Computed values

According to r2SCAN+rVV10, SnP2S6 (space group Cc, no. 9) has a bulk modulus K of 20 GPa.
At the HSE06 level, NaCuO2 (space group C2/m, no. 12) (temperature: 300) shows a lattice part of the thermal conductivity parallel to c at room temperature (Boltzmann transport theory, HSE06 hybrid DFT) of 5.18 W/m·K.